Calculated properties

crystal	symmetry	case	method	remark	formation enthalpy [eV/atom]
monoclinic Cs4Li4SeS3	Cm	-	HSE06 hybrid DFT	-	-1.1
monoclinic Ba2CaB2Se6	C2/m	-	PET-OMAD-S (machine-learned potential)	-	-1.1
monoclinic In6AlGaAs2Sb6	Cm	-	BLYP	doubtful: it includes the strain energy of another functional's geometry	-0.2
monoclinic Sc6ON4	C2/m	-	HSE06 hybrid DFT	-	-2.1
orthorhombic Cd6Sn2S4Te3Se	Fmm2	-	r2SCAN meta-GGA	-	-0.5
tetragonal ThNAt	P4/nmm	freestanding sheet, 1-layer-thick film	MS0	doubtful: it includes the strain energy of another functional's geometry	-1.8
monoclinic TlCu3Se2	C2/m	-	DFT (PBEsol)	-	-0.2
orthorhombic V6Co5Ir	Immm	-	r2SCAN meta-GGA	-	-0.2
cubic Ti12ZnSn3	Im-3m	-	r2SCAN meta-GGA	-	-0.2
orthorhombic Hf2ZrN4	Cmcm	-	r2SCAN meta-GGA	-	-2.0
MgFeF4	C2/c	-	HSE06 hybrid DFT	-	-3.1
monoclinic InGa3AlP5	Cm	-	r2SCAN meta-GGA	-	-0.5
monoclinic SnTaO3	C2	-	MACE-MPA-0 (machine-learned potential)	-	-2.3
orthorhombic SrCu2O3	Pmmn	-	HSE06 hybrid DFT	doubtful: it includes the strain energy of another functional's geometry	-1.3
orthorhombic AgCuAu2Sn2	Cmme	-	DFT (PBEsol)	-	-0.1
trigonal TaFeTe2	P3m1	-	rVV10	-	-0.2
Hf4Ta4Mn3Ru5	P-43m	-	r2SCAN meta-GGA	-	-0.4
RhAl6Ge2	P-62m	-	MS-B86bl	doubtful: it includes the strain energy of another functional's geometry	-0.3
PdPtNi6B4	Amm2	-	TPSS	doubtful: it includes the strain energy of another functional's geometry	-0.2
monoclinic Zn3STeSe	Cc	-	HSE06 hybrid DFT	-	-0.8
SnGeSe4	P21/m	sheet, 1 layer	r2SCAN+D3(BJ)	-	-0.2
rhombohedral InSnTe	R-3m	freestanding sheet, 1-layer-thick film	LDA+SOC	doubtful: it includes the strain energy of another functional's geometry	-0.1
monoclinic Ge9C	Cm	-	DFT (PBEsol)	-	0.2
tetragonal TiNb3C2N2	I4/mmm	-	DFT (PBEsol)	-	-1.1